* clean TiN(100), tricarbonyl(trimethylenemethane)ruthenium adsorbed on a full inhibitor layer of diethyl sulfide (bound by Et2S → C2H5S* + C2H5*; 2.2 per nm²), less one molecule per cell,, 1.78 nm² cell: transition-state theory on r2SCAN+rVV10 (remark: not checked against measurements; with estimated vibrations) Arrhenius activation energy for molecular desorption (250 °C) 1.14 eV, log₁₀ of the Arrhenius prefactor for desorption of the intact molecule, in s⁻¹, at 250 °C 19.3, log10(k_des/s⁻¹) for molecular desorption at 150 °C 5.7, log10(k_des/s⁻¹) for molecular desorption at 250 °C 8.3, log10(k_des/s⁻¹) for molecular desorption at 350 °C 10.1
* W(110) (clean surface), reaction Zr(NMe2)4 → Zr(NMe2)3* + NMe2* (Zr(NMe2)4 = tetrakis(dimethylamido)zirconium) at a full inhibitor layer of butanethiol (bound by BuSH → C4H9S* + ½ H2; 6.1 per nm²), less one molecule per cell,, 1.48 nm² cell: optB88-vdW//r2SCAN+rVV10 (remark: not checked against measurements; a surface atom is drawn up, over an unknown barrier; from a constrained structure, not a true saddle; the reference layer relaxed to a lower form) apparent barrier (transition state vs. separated reactants) 4.56 eV, surface reaction barrier starting from the adsorbed state 5.45 eV, change in transition-state energy on inhibition, inhibited minus uninhibited, most favourable site on each surface 7.68 eV